Calculated properties

compound & space group & case & theory & remark & result \\
\hline
wurtzite AlN & P6$_3$mc, hexagonal & Sc–Li complex (Sc$_{Al}$–Li$_{Al}$) & HSE06 hybrid DFT & - & transition level above valence band (+1/0) 0.44 eV; transition level below conduction band (+1/0) 5.16 eV; transition level above valence band (0/-1) 1.12 eV; transition level below conduction band (0/-1) 4.48 eV; transition level above valence band (-1/-2) 1.76 eV; transition level below conduction band (-1/-2) 3.84 eV \\
BaGa$_2$Se$_4$ & Cccm, orthorhombic & substitutional Si impurity at the Ga site & r2SCAN+rVV10 with HSE06 band edges & further charges may be stable & transition level above valence band (+1/-1) 2.62 eV; transition level below conduction band (+1/-1) 0.19 eV \\